Simulation summary

AlN/GaN gated with TiN (strain = +0%, barrier thickness = 11 ML, In in channel layer no. 2)
functional: PBE
remark: planes in order from the GaN
sheet density: 25.5 10¹²/cm²
mean barrier height: 1.77 eV
least buckling of a nitride plane: 0.57 Å
depth of the electron gas: 3.78 Å
subband splitting: 0.830 eV